Simulation summary

W(110) without adsorbates, one impact of a neutral 50 eV Ar atom, incident at 55° from the normal, on a line that passes 1.28 Å from W at the top and 1.59 Å from W at the top, slab at 0 K, at the moment of the greatest force on the projectile by r²SCAN molecular dynamics (remark: one trajectory, not a mean) -> instantaneous force on the projectile 50.4 eV/Å, nearest-neighbour projectile–W separation dNN 1.63 Å, depth z of the projectile (z = 0 at the topmost host atom, z > 0 below) -1.53 Å, E_kin of the projectile 35.29 eV